Calculated properties

| compound | case | functional | result |
|---|---|---|---|
| third transition state in the aqueous cleavage of the Si-N bond of Si(OH)3-N(SiH3)2 (a cluster model of silicon nitride) by NH2OH (by its O) | 3 further explicit waters, etchant at 1 mol/L, associative path; at this point: Si-N breaks | ωB97M-V/SMD//B3LYP-D4 | Wiberg bond index of the Si–N bond to the leaving group 0.23; IAO partial charge of the central Si 1.87 e; charge of the departing N atom in the intrinsic atomic orbital basis -1.13 e |
| fourth intermediate in the aqueous cleavage of the Si-N bond of Si(NH2)3-N(SiH3)2 (a cluster model of silicon nitride) by water (helped by H3PO4) | 3 further explicit waters, etchant at 1 mol/L, associative path; at this point: adduct | ωB97M-V/SMD//B3LYP-D4 | Wiberg bond index of the Si–N bond to the leaving group 0.62; IAO partial charge of the central Si 1.71 e; charge of the departing N atom in the intrinsic atomic orbital basis -1.32 e |
| second intermediate in the aqueous cleavage of the Si-N bond of SiH2(NH2)-NHSiH3 (a cluster model of hydrogen-rich nitride or polysilazane) by H3PO4 | 3 further explicit waters, etchant at 1 mol/L, associative path; at this point: adduct | ωB97M-V/SMD//B3LYP-D4 | Wiberg bond index of the Si–N bond to the leaving group 0.43; IAO partial charge of the central Si 1.27 e; charge of the departing N atom in the intrinsic atomic orbital basis -0.94 e; Wiberg bond order of the new Si–O bond 0.67 |
| third transition state in the aqueous cleavage of the Si-N bond of Si(NHSiH3)(OSiH3)(OH)-NHSiH3 (a cluster model of silicon oxynitride) by HF2⁻ | 3 further explicit waters, etchant at 1 mol/L, associative path; at this point: Si-N breaks | ωB97M-V/SMD//B3LYP-D4 | Wiberg bond index of the Si–N bond to the leaving group 0.17; IAO partial charge of the central Si 1.88 e; charge of the departing N atom in the intrinsic atomic orbital basis -0.99 e |
| the first transition state in the aqueous cleavage of the Si-N bond of Si(NHSiH3)2F-NHSiH3 (a cluster model of silicon nitride) by F⁻ | 3 further explicit waters, etchant at 1 mol/L, associative path; at this point: Si-O forms and H transfer | ωB97M-V/SMD//B3LYP-D4 | Wiberg bond index of the Si–N bond to the leaving group 0.77; IAO partial charge of the central Si 1.81 e; charge of the departing N atom in the intrinsic atomic orbital basis -1.19 e; Wiberg bond order (WBO) of the forming silicon–oxygen bond 0.15 |
| first transition state in the aqueous cleavage of the Si-N bond of Si(OH)3-NH2 (a cluster model of silicon nitride) by water | 4 further explicit waters, in pure water, associative path; at this point: Si-O forms and H transfer | ωB97M-V/SMD//B3LYP-D4 | Wiberg bond index of the Si–N bond to the leaving group 0.43; IAO partial charge of the central Si 1.84 e; charge of the departing N atom in the intrinsic atomic orbital basis -0.77 e; Wiberg bond order (WBO) of the forming silicon–oxygen bond 0.36 |
| fourth transition state in the aqueous cleavage of the Si-N bond of Si(NH2)3-NHSiH3 (a cluster model of silicon nitride) by HF2⁻ with NH4⁺ | 3 further explicit waters, etchant at 1 mol/L, its parts already together, associative path; at this point: Si-N breaks | ωB97M-V/SMD//B3LYP-D4 | Wiberg bond index of the Si–N bond to the leaving group 0.10; IAO partial charge of the central Si 1.84 e; charge of the departing N atom in the intrinsic atomic orbital basis -1.02 e |
| first intermediate in the aqueous cleavage of the Si-N bond of Si(OSiH3)2(OH)-NHSiH3 (a cluster model of silicon oxynitride) by HF | 3 further explicit waters, etchant at 1 mol/L, associative path; at this point: adduct | ωB97M-V/SMD//B3LYP-D4 | Wiberg bond index of the Si–N bond to the leaving group 0.71; IAO partial charge of the central Si 1.86 e; charge of the departing N atom in the intrinsic atomic orbital basis -1.17 e; Wiberg bond order of the new Si–F bond 0.48 |
| transition state 3 for aqueous-phase rupture of the Si–N bond by HF in a Si(NH2)3-NHSi(OH)3 cluster representing silicon nitride | 3 further explicit waters, etchant at 1 mol/L, associative path; at this point: H transfer | ωB97M-V/SMD//B3LYP-D4 | Wiberg bond index of the Si–N bond to the leaving group 0.38; IAO partial charge of the central Si 1.78 e; charge of the departing N atom in the intrinsic atomic orbital basis -0.98 e |
| second intermediate in the aqueous cleavage of the Si-N bond of Si(NHSiH3)3-NH2 (a cluster model of silicon nitride) by F⁻ | 3 further explicit waters, etchant at 1 mol/L, associative path; at this point: adduct | ωB97M-V/SMD//B3LYP-D4 | Wiberg bond index of the Si–N bond to the leaving group 0.46; IAO partial charge of the central Si 1.74 e; charge of the departing N atom in the intrinsic atomic orbital basis -0.78 e; Wiberg bond order of the new Si–F bond 0.42 |
| the fourth intermediate in the aqueous cleavage of the Si-N bond of Si(NH2)2-NH in the ring Si(NH2)2NH(SiH2NH) (a cluster model of silicon nitride) by acid hydrolysis with H3O⁺ | 3 further explicit waters, etchant at 1 mol/L, associative path; at this point: adduct | ωB97M-V/SMD//B3LYP-D4 | Wiberg bond index of the Si–N bond to the leaving group 0.38; IAO partial charge of the central Si 1.75 e; charge of the departing N atom in the intrinsic atomic orbital basis -0.96 e; Wiberg bond order of the new Si–O bond 0.75 |
| the second intermediate in the aqueous cleavage of the Si-N bond of Si(NH2)2(OH)-NHSiH3 (a cluster model of silicon nitride) by water (helped by H3PO4) | 3 further explicit waters, etchant at 1 mol/L, associative path; at this point: adduct | ωB97M-V/SMD//B3LYP-D4 | Wiberg bond index of the Si–N bond to the leaving group 0.79; IAO partial charge of the central Si 1.80 e; charge of the departing N atom in the intrinsic atomic orbital basis -1.18 e |
| fifth transition state in the aqueous cleavage of the Si-N bond of Si(NH2)2F-NHSiH3 (a cluster model of silicon nitride) by water (helped by H2PO4⁻) | 3 further explicit waters, etchant at 1 mol/L, associative path; at this point: Si-O forms | ωB97M-V/SMD//B3LYP-D4 | Wiberg bond index of the Si–N bond to the leaving group 0.72; IAO partial charge of the central Si 1.83 e; charge of the departing N atom in the intrinsic atomic orbital basis -1.21 e; Wiberg bond order (WBO) of the forming silicon–oxygen bond 0.12 |
| first intermediate in the aqueous cleavage of the Si-N bond of SiF3-N(SiH3)2 (a cluster model of silicon nitride) by water (helped by NH4⁺) | 3 further explicit waters, etchant at 1 mol/L, associative path; at this point: adduct | ωB97M-V/SMD//B3LYP-D4 | Wiberg bond index of the Si–N bond to the leaving group 0.74; IAO partial charge of the central Si 1.98 e; charge of the departing N atom in the intrinsic atomic orbital basis -1.33 e; Wiberg bond order of the new Si–O bond 0.56 |
| the third transition state in the aqueous cleavage of the Si-N bond of Si(NH2)3-NHSiF3 (a cluster model of silicon nitride) by water (helped by H3PO4) | 3 further explicit waters, etchant at 1 mol/L, associative path; at this point: 2 H transfers | ωB97M-V/SMD//B3LYP-D4 | Wiberg bond index of the Si–N bond to the leaving group 0.72; IAO partial charge of the central Si 1.74 e; charge of the departing N atom in the intrinsic atomic orbital basis -1.21 e |
| second reaction intermediate for cleavage of the Si–N bond in Si(NHSiH3)(OH)2-NHSiH3 (silicon nitride cluster model) by OH⁻ in aqueous solution | 3 further explicit waters, etchant at 1 mol/L, associative path; at this point: adduct | ωB97M-V/SMD//B3LYP-D4 | Wiberg bond index of the Si–N bond to the leaving group 0.31; IAO partial charge of the central Si 1.80 e; charge of the departing N atom in the intrinsic atomic orbital basis -0.95 e |